Simulation summary

r2SCAN meta-GGA run on Ni13Pd2Al4Si [P4/m, #83] finished: shear modulus = 94 GPa, Young modulus = 244 GPa
r2SCAN meta-GGA run on Ac6AsS5 [P-3m1, #164] finished: shear modulus = 38 GPa, Young modulus = 97 GPa
r2SCAN+U+rVV10 run on V2O5 [C2/m] finished: shear modulus = 59 GPa, Young modulus = 148 GPa
r2SCAN meta-GGA run on TiRh11 [P-3m1] finished: shear modulus = 155 GPa, Young modulus = 391 GPa
r2SCAN meta-GGA run on ScPt4Zn3 [P4/mmm, #123] finished: shear modulus = 65 GPa, Young modulus = 175 GPa
r2SCAN meta-GGA run on CdIn2Se2S2 [F-43m, #216] finished: shear modulus = 21 GPa, Young modulus = 57 GPa
r2SCAN meta-GGA run on Sc6C3Sb2HF [P3m1, #156] finished: shear modulus = 67 GPa, Young modulus = 168 GPa
r2SCAN+rVV10 run on LiBiAl6V8O32 [R3, #146] finished: shear modulus = 39 GPa, Young modulus = 96 GPa
r2SCAN meta-GGA run on Dy5Lu3Ir2Ga2 [F-43m, #216] finished: shear modulus = 33 GPa, Young modulus = 86 GPa
r2SCAN meta-GGA run on Cu3WO6 [Pa-3, #205] finished: shear modulus = 58 GPa, Young modulus = 151 GPa
r2SCAN meta-GGA run on Ga2Ge2O7 [P21/c, #14] finished: shear modulus = 56 GPa, Young modulus = 146 GPa
r2SCAN meta-GGA run on CaRh3Ge2 [Imma, #74] finished: shear modulus = 75 GPa, Young modulus = 193 GPa